| formula | symmetry | method | remark | top zone-centre optical mode [cm⁻¹] |
|---|---|---|---|---|
| W3CrO12 | Pmmm | MACE-MPA-0 (machine-learned potential) | without LO-TO splitting | 995 |
| tetragonal cesium lead iodide dibromide (CsPbIBr2) | P4/mmm, #123 | DFT (LDA) | without LO-TO splitting | 105 |